Simulation summary

gaseous NClBr⁻, triplet, in loosely held pieces, anion of: bromochloronitrogen | ωB97M-V//ωB97X-D3(BJ) | S–T gap E_singlet − E_triplet (without ZPVE) 0.34 eV
CH2NH adsorbed on Hf/N-terminated HfN(100) | detailed balance with unit sticking on RPBE//rev-vdW-DF2 (remark: the same calculation in rev-vdW-DF2 missed its lab check on binding energies) | log10 k_des (s⁻¹) at 200 °C 1.8 | log10 k_des (s⁻¹) at 300 °C 4.5 | log10 k_des (s⁻¹) at 400 °C 6.3
pristine TiN(100), reaction [C2H6N]* + Mo(PhEt)2 → [C2H6N]Mo(PhEt)* + PhEt (Mo(PhEt)2 = bis(ethylbenzene)molybdenum) at a full inhibitor layer of bis(dimethylamino)dimethylsilane (bound by SiMe2(NMe2)2 → SiC4H12N* + C2H6N*; 1.1 per nm²), 1.78 nm² supercell, gas pressure 10 Pa | transition-state theory on rev-vdW-DF2//r2SCAN+rVV10 (remark: not checked against measurements; from a constrained structure, not a true saddle; the true top may be higher; with estimated vibrations) | log10 of the forward rate constant from the adsorbed state (s⁻¹) at 250 °C -6.7
otherwise H-covered Si(110), reaction SiH3CH3(g) → SiH3* + CH3* (dissociative adsorption) at two top atoms that surface each other across a trough (bare Si and bare Si), 1.25 nm² cell | transition-state theory on HSE06-D3(BJ)//r2SCAN+rVV10 (remark: r2SCAN+rVV10 missed its lab check on barriers) | log10 k (s⁻¹) for barrier crossing from the adsorbed state, 800 °C 8.1 | log10 k (s⁻¹) for barrier crossing from the adsorbed state, 1000 °C 8.5
CuAl2 (copper dialuminide) (I4/mcm), point defect Ni_Al, Δμ_i ≤ 0 and vacancy E_f ≥ 0 as the only bounds on the rich limits, no limits from other compounds | PBEsol on r2SCAN geometries (remark: not checked against measurements) | Ni impurity formation energy in the Cu-rich limit, referenced to bulk Ni 0.04 eV | Ni impurity formation energy in the Al-rich limit, referenced to bulk Ni 0.30 eV
RuCp2 adsorbed on Al-terminated RuAl(100) precovered with 22.3 Ru per nm², slab area 1.61 × 10⁻¹⁴ cm² per cell | r2SCAN+rVV10//rev-vdW-DF2 (remark: the same calculation in rev-vdW-DF2 missed its lab check on clean surfaces; may include the slab's own magnetism; it may split as it lands; the search may have missed a lower arrangement of the layer; it binds differently on the clean surface) | shift in adsorption energy vs. the clean surface (positive if weaker) -5.25 eV
CHNH* dissociation to CNH* + H* at the (111) surface of molybdenum | harmonic transition-state theory on r2SCAN+rVV10//rev-vdW-DF2 (remark: the same calculation in rev-vdW-DF2 missed its lab check on barriers) | log10 of the forward rate coefficient in s⁻¹ at 200 °C 10.7 | log10 of the forward rate coefficient in s⁻¹ at 300 °C 11.1 | log10 of the forward rate coefficient in s⁻¹ at 400 °C 11.4 | log₁₀(k_−1/s⁻¹), reverse step, per site with θ = 1 for each reacting adsorbate, T = 300 °C 6.1
7.6×10²⁰ cm⁻³ Al-doped SiC (polytype 3C, F-43m, Si-site dopant fraction 1.56%), periodic doping, neutral charge state, lattice vectors held at pristine r2SCAN values, -43m symmetry at the dopant | r2SCAN meta-GGA (remark: not checked against measurements) | average first-shell distance around aluminum 1.974 Å | off-site displacement of the aluminum atom 0.00 Å | average distance from the original host atom to its nearest neighbors before substitution 1.887 Å
C6H6/Ru(0001), slab area 1.59 × 10⁻¹⁴ cm² per cell | rev-vdW-DF2 | work function for an areal density of 2.5 adsorbates per nm² 3.68 eV | Δq_Bader per adsorbate (mean, negative for electron gain) at 2.5 nm⁻² -0.54 e
an isolated pair of neutral Si and Zr atoms, lowest electronic state found, classical scattering by the repulsive part of the potential, Zr striking Si at rest, by laboratory energy | scalar-relativistic r2SCAN (remark: not checked against measurements) | elastic stopping cross section at 425 eV 590 eV Å² | elastic stopping cross section at 1274 eV 1040 eV Å² | elastic stopping cross section at 4248 eV 1650 eV Å² | elastic stopping cross section at 12744 eV 2350 eV Å²
rutile TiO2 with 1 Al for Ti and 1 Ta for Ti in 8 formula units, lowest arrangement found, (110) film clamped to the lattice of SnO2, space group P1, the ideal rutile cell's axes a ≤ b | DFT (PBEsol) (remark: the same calculation in PBEsol on the r2SCAN+rVV10 structure missed its lab check; functionals give different space groups; for one orientation of the dopants) | optical dielectric constant ε_opt (E ∥ a) 6.19 | clamped-ion permittivity along the b axis 6.22 | optical dielectric constant along the c axis 6.43
dimerized (100) surface of Si0.5Ge0.5 with (2×1) periodicity and one hydrogen atom adsorbed on each dimer atom, surface Si atom (bonded to 2 Si and Ge, and to O of the adsorbate; 1.3 Å below the adsorbate-free surface's top heavy atom) beside adsorbed atomic O, surface concentration Γ = 0.82 nm⁻² | r2SCAN ΔSCF on r2SCAN+rVV10 geometries (remark: one random arrangement of the alloy; a bond of the surface opens) | BE(Si 2p3/2) relative to E_vac of the surface prior to adsorption (single-line experimental calibration) 104.79 eV | ΔE_B(Si 2p3/2) relative to the substrate line 0.84 eV | initial-state contribution to the Si 2p3/2 core-level shift relative to the substrate peak 0.46 eV | Si 2p3/2 core-level shift from the substrate line (final-state part only) 0.38 eV
amorphous In-Ga oxide (In:Ga = 1:2), Ga atom (neighbours O at 1.79, 1.84, 1.86 and 1.94 Å; nearest metal Ga at 2.83 Å; 4.41 Å from the defect) at an O vacancy (charge +1; the missing O was bonded to 2 In and 2 Ga; nearest metals Ga at 1.7 Å, In at 2.0 Å, In at 2.4 Å, Ga at 2.5 Å and Ga at 3.4 Å) | HSE06 on r2SCAN geometries (remark: a learned potential made the glass; this form is never the stable one in HSE06) | l = 0 component of the spin population in the atom's PAW augmentation sphere 0.003 electrons | n_p↑ − n_p↓ within the atomic PAW sphere 0.003 electrons | on-site d spin population (PAW sphere) 0.000 electrons
Ta (tantalum metal) (Im-3m), randomly distributed H interstitials, c = 12.0/100 per lattice site | DFT (PBEsol) | typical nearest-neighbor distance d(H–H) 3.12 Å | typical nearest-neighbor distance from H to Ta 1.90 Å | typical nearest-neighbor distance d(Ta–Ta) 2.80 Å
non-crystalline In–Ga–Zn oxide with [In]:[Ga]:[Zn] = 1:1:4, O atom (neighbours Zn at 1.91 Å (which has 4 O), Zn at 1.93 Å (4 O), Zn at 2.02 Å (3 O), Zn at 2.14 Å (3 O); 2.83 Å from the defect) at an O vacancy (charge 0; the missing O was bonded to 4 Zn; nearest metals Zn at 1.7 Å, Zn at 1.9 Å, Zn at 1.9 Å, Zn at 3.0 Å and In at 3.4 Å), broadened by 1 eV, energy scale aligned to the experimental peak of ZnO | LAK with a full core hole on r2SCAN geometries (remark: such values missed their lab check; a learned potential made the glass) | X-ray absorption onset E_onset at the O K edge (0.25 Mb criterion) 531.48 eV | intensity-weighted mean energy of the O K-edge absorption (528–548 eV) 538.49 eV | energy position of peak 1 of 2 in the O K-edge X-ray absorption near-edge structure 535.9 eV | hν at the 2nd of 2 O K-edge absorption maxima 543.2 eV
the gas-phase dissociative electron attachment e⁻ + PhEt → C8H9 (SMILES C[CH]c1ccccc1) + H⁻, parent molecule: ethylbenzene | r2SCAN-D4//ωB97X-D3(BJ) (remark: not checked against measurements) | 0 K thermochemical limit for the reaction 2.75 eV